First-principles data

DFT-r2SCAN gives the point defect Sn_Te in 1T-platinum ditelluride (5.56% Sn) a unit-cell parameter a of 4.052 Å, a c-axis length of 5.396 Å, an average of the 3 shortest interatomic distances from the doping site of 2.747 Å and a ΔV/V (per-atom volumes) of -1.854 %.

PET-OMat-S (machine-learned potential) gives monoclinic intermetallic Co4PdNi3 (No. 12) a min. optical phonon freq. at Γ (imag. as negative) of 83.67 cm⁻¹.